Computed values

Q: What does BEEF-vdW give for orthorhombic Ni<sub>3</sub>PtAg<sub>5</sub> (space group #44) (ferromagnetic configuration)?
A: The calculated band gap is 0.00 eV.

Q: What does MACE-MPA-0 (machine-learned potential) give for AuNi4 (space group Immm)?
A: The energy of formation is 0.09 eV/atom.

Task: estimate the DFT-r2SCAN result for monoclinic Ni<sub>4</sub>AgSn (space group #12) (remark: doubtful: the average over energy may be far from the value at the Fermi level itself, and can even change the other way).
Answer: density of states within about 0.2 eV of the Fermi level 0.849 states/eV per atom

Task: estimate the DD-RSH-CAM result for triclinic C<sub>20</sub>H<sub>18</sub>N<sub>4</sub> (space group #2).
Answer: calculated smallest direct gap 4.139 eV